DFT results

Q: What does PBEsol give for rhombohedral F6ITl (R-3m, No. 166)?
A: The V/N is 19 Å3/atom.

Q: What does r2SCAN give for rhombohedral ordered In0.25Al0.75Sb0.5As0.5 (R3m, No. 160) (-2.25% isotropic strain within the (0001) plane)?
A: The V/N is 27 Å3/atom.

Task: estimate the PBEsol result for tetragonal Ba2LiO6Pt (P4/mmm, No. 123) (P4/mmm ordered phase, 33% dissimilar pairs).
Answer: V/N 13 Å3/atom

Q: What does PBEsol give for tetragonal Se4Zr5 (I4/m, No. 87)?
A: The V/N is 21 Å3/atom.